First-principles data

a shorted capacitor of polar (Pca21) HfO2 (001) between W(110) electrodes, 8 cation planes thick, bcc W strained to fit the film, abrupt single-domain model, polarization counted from cubic fluorite, with 1/2 O added for each outermost cation at its top interface, polarized away from the top interface
functional: r²SCAN+rVV10
remark: not checked against measurements; includes any change in the interface's reconstruction
energy change from the stoichiometric interface (relative to O2 at 0 K, uncorrected): -4.23 eV per O added

wurtzite gallium(III) nitride, P<sub>N</sub>-Vac<sub>Ga</sub> pair, total magnetic moment 0 μB for q = -1 and 1 μB for q = -2
functional: DFT-r2SCAN
remark: the same atoms are lower as another defect; such values missed their lab check
emission width at 0 K (hole capture at charge -2): 0.30 eV

Ru2Si (space group Pnma), free-standing 0.7 nm thick (100) film, 16 atomic layers, both faces Ru-terminated and cut 0.18 Å above the next Si layer, 300 K, current along [010]
functional: RPBE on rescaled r²SCAN geometries
remark: not checked against measurements; functionals differ widely on its moments
ballistic conductance per width (Fermi level shifted by -0.2 eV): 7.32 G₀/nm
ballistic conductance per width (Fermi level shifted by -0.1 eV): 6.66 G₀/nm
ballistic conductance per width (Fermi level shifted by +0.1 eV): 7.30 G₀/nm
ballistic conductance per width (Fermi level shifted by +0.2 eV): 5.38 G₀/nm

gas-phase YCl<sub>2</sub>(NiPr<sub>2</sub>) fragmenting into YCl(NiPr<sub>2</sub>) and atomic chlorine
functional: r²SCAN-D4//ωB97X-D3(BJ)
remark: not checked against measurements
bond dissociation energy at 0 K: 5.42 eV

polar orthorhombic (Pca21) ZrO2 with Sn on 6.25% of the cation sites, (001) film at -2% biaxial strain, one quasi-random Zr30Sn2O64 cell, uniform polarization reversal through the tetragonal structure
functional: DFT (LDA)
remark: the same calculation in r2SCAN+rVV10 missed its lab check; real films switch at far lower fields
intrinsic coercive field from the path's steepest slope (forward): 10.7 MV/cm
intrinsic coercive field from the path's steepest slope (backward): 10.9 MV/cm

amorphous In-Ga-Zn oxide (In:Ga:Zn = 2:3:1), In atom (neighbours O at 2.04, 2.09, 2.09 and 2.20 Å; H at 2.08 Å; nearest metal In at 3.16 Å; 2.08 Å from the defect) at an O vacancy holding one H (charge 0; as H on metal; the missing O was bonded to 3 In; nearest metals In at 2.0 Å, In at 2.1 Å, Ga at 2.4 Å, In at 2.6 Å and Ga at 3.1 Å)
functional: HSE06 on r²SCAN geometries
remark: not checked against measurements; a learned potential made the glass; it may ionize in a larger cell; this method's Ga and In couplings were 30 to 70% too small in two measured radicals; the isotropic part lacks core polarization; this form is never the stable one in HSE06
isotropic ¹¹⁵In hyperfine coupling: 80.2 MHz
principal ¹¹⁵In hyperfine value (smallest in size): 75.8 MHz
principal ¹¹⁵In hyperfine value (middle in size): 77.1 MHz
principal ¹¹⁵In hyperfine value (largest in size): 87.9 MHz

HCHO adsorbed on Mo(110) precovered with 1.7 PhEt per nm², 1.75 nm² cell, PhEt: ethylbenzene
functional: optB88-vdW//rev-vdW-DF2
remark: the same calculation in rev-vdW-DF2 missed its lab check on clean surfaces; the search may have missed a lower arrangement of the layer; the clean surface's cell may differ in width
change in adsorption energy from the clean surface (positive if weaker): 0.01 eV

Si vacancy near the SiO<sub>2</sub>/SiC (4H) interface on the polar faces, structure model 4, 1.3 Å into the 4H-SiC from interface 2, the C face, (000-1), of 4H-SiC against SiO2, at a site bonded to 4 C, Fermi level at the VBM of 4H-SiC, against Si
functional: DFT-r2SCAN
remark: one site in one model; the defect moves or rebonds away from this site; includes a wider rearrangement of the stack; not checked against measurements
formation energy (charge +2): 0.91 eV

B1 magnesia, vanadium-on-Mg substitution, charge state +1, 2 unpaired electrons, free-carrier scattering neglected, defect concentration 1 × 10²⁰ cm⁻³
functional: PBEsol (partly with r²SCAN force constants) + T-matrix and Boltzmann transport
remark: the same calculation in r2SCAN missed its lab check on dopants that give free carriers; leaves out scattering by the defect's spin or reorientation; sensitive to a small gap between the defect's levels
lattice thermal conductivity at 300 K (with only the defect's mass change): 48.0 W/(m K)

hydroxyl-terminated monoclinic HfO<sub>2</sub>(-111) with 2.3 terminal and 2.3 bridged OH per nm², band of the antisymmetric C-H stretch of CH3 bonded to C (3 modes per cell) at the reacting site after the step O-H* + GaEt3 → O-GaEt2* + C2H6, simulation cell of 1.3 nm²
functional: rev-vdW-DF2
remark: such values missed their lab check in r2SCAN+rVV10; the product may have lower forms
harmonic wavenumber (intensity-weighted mean): 2985 cm-1

(21-31) twin boundary in hcp ruthenium containing sulfur impurities, areal solute density 1.07 atoms/nm²
functional: DFT-r2SCAN
remark: this method missed its lab check
segregation energy from its most stable site in bulk Ru (negative if bound) (most stable site): -2.42 eV

aluminum and phosphorus co-doped o-HfO<sub>2</sub> (Pbcn), dopant contents 3.12% Al and 3.12% P of cation sites, zero stress, one Hf<sub>30</sub>AlPO<sub>64</sub> special quasirandom structure (SQS)
functional: r²SCAN+rVV10
effective coordination number of Al: 5.9
mean bond length of Al: 1.941 Å
effective coordination number of Hf: 5.8
mean bond length of Hf: 2.077 Å
effective coordination number of P: 5.7
mean bond length of P: 1.745 Å